DFT results

Al3Ru6NbTi2 (10-10) (space group P-3m1), 3.7 Å thin film
functional: r²SCAN+SOC
surface energy: 2.86 J/m2

YHOSe (space group P21/m), (010) surface, 17.8 Å film
functional: r²SCAN
surface energy: 0.71 J/m2

ordered YSc0.5In0.5N2 (100) (space group Pmm2), 11.9 Å thin film
functional: HSE
surface energy: 0.97 J/m2

Co2RhSc3 (101) (space group P4/mmm), 11.8 Å thin film
functional: GGA-PBEsol
surface energy: 2.27 J/m2

Ir2FeW (100) (space group I4/mmm), 7.7 Å thin film
functional: r²SCAN
remark: doubtful: it includes the strain energy of another functional's geometry
surface energy: 3.35 J/m2

ordered TiTa0.5Nb0.5N2 (100) (space group I4/mmm), 4.3 Å thin film
functional: r²SCAN
surface energy: 1.34 J/m2

LiMgBN2 (space group I-4m2), (100) surface, 7.6 Å film
functional: HSE
surface energy: 0.72 J/m2

AlGa2Ru3 (010) (space group Cmmm), 6.3 Å thin film
functional: r²SCAN+SOC
surface energy: 1.86 J/m2

CsCl-type TlLa (110), 8.3 Å thin film
functional: LDA
remark: doubtful: it includes the strain energy of another functional's geometry
surface energy: 0.95 J/m2

YSeF (space group P63/mmc), (11-20) surface, 3.9 Å film
functional: HISS
remark: doubtful: it includes the strain energy of another functional's geometry
surface energy: 0.30 J/m2

Sn2InAu4 (010) (space group Pbam), 10.4 Å thin film
functional: r²SCAN+SOC
remark: doubtful: it includes the strain energy of another functional's geometry
surface energy: 0.64 J/m2

NiTiP (001) (space group Pnma), 10.3 Å thin film
functional: WC
remark: doubtful: it includes the strain energy of another functional's geometry
surface energy: 2.63 J/m2

ZnIr3 (100) (space group I4/mmm), 5.7 Å thin film
functional: r²SCAN
surface energy: 2.68 J/m2

Ni2Pt3Co (010) (space group Cmmm), 17.0 Å thin film
functional: PET-OMat-S (machine-learned potential)
surface energy: 2.18 J/m2

PbBaF6 (11-20) (space group R-3), 11.1 Å thin film
functional: PBEsol+D3(BJ)
remark: doubtful: it includes the strain energy of another functional's geometry
surface energy: 0.44 J/m2

Cu2SiSeTe2 (010) (space group Cmc21), 3.5 Å thin film
functional: BEEF-vdW
remark: doubtful: it includes the strain energy of another functional's geometry
surface energy: 0.24 J/m2

HgCaO2 (11-20) (space group P63/mmc), 5.3 Å thin film
functional: r²SCAN+D3(BJ)-ATM
surface energy: 0.82 J/m2

MoTi4 (110) (space group I4/m), 10.1 Å thin film
functional: r²SCAN
surface energy: 1.77 J/m2

Ga3ZnY3Ge2 (10-10) (space group P-62m), 6.1 Å thin film
functional: HSE
remark: doubtful: it includes the strain energy of another functional's geometry
surface energy: 1.03 J/m2

Al2Au2Sr (100) (space group I4/mmm), 4.3 Å thin film
functional: r²SCAN+SOC
surface energy: 1.13 J/m2

CrAgTe2 (10-10) (space group R-3m), 3.4 Å thin film
functional: WC
remark: doubtful: it includes the strain energy of another functional's geometry
surface energy: 0.60 J/m2

Mo4C3 (space group R3m), (11-20) surface, 7.5 Å film
functional: N12
remark: doubtful: it includes the strain energy of another functional's geometry
surface energy: 2.92 J/m2

TiNb2 (space group I4/mmm), (101) surface, 12.4 Å film
functional: MACE-MPA-0 (machine-learned potential)
surface energy: 2.03 J/m2

LiNbO3-type SnMgO3 (11-20), 5.3 Å thin film
functional: HSE
surface energy: 1.55 J/m2

In2AgSc3 (110) (space group P4/mmm), 7.1 Å thin film
functional: rMS-RPBEl
remark: doubtful: it includes the strain energy of another functional's geometry
surface energy: 1.05 J/m2

Ni2DySi2 (100) (space group I4/mmm), 5.9 Å thin film
functional: PET-OMat-S (machine-learned potential)
surface energy: 1.65 J/m2

Rh5Y4Sr (110) (space group P4/mmm), 4.8 Å thin film
functional: HSE
remark: doubtful: it includes the strain energy of another functional's geometry
surface energy: 1.10 J/m2

trirutile-type Bi2MgO6 (001), 9.8 Å thin film
functional: PET-OMat-S (machine-learned potential)
surface energy: 1.49 J/m2

NbCaO3 (11-20) (space group R3c), 5.6 Å thin film
functional: r²SCAN
surface energy: 1.28 J/m2

PbSnSSe (space group R-3m), (10-10) surface, 3.6 Å film
functional: rMS-RPBEl
remark: doubtful: it includes the strain energy of another functional's geometry
surface energy: 0.27 J/m2

AuCs2H5 (100) (space group I4mm), 12.4 Å thin film
functional: HSEsol
remark: doubtful: it includes the strain energy of another functional's geometry
surface energy: 0.15 J/m2

InBi (space group Pmmn), (010) surface, 14.1 Å film
functional: vdW-DF-cx
remark: doubtful: it includes the strain energy of another functional's geometry
surface energy: 0.59 J/m2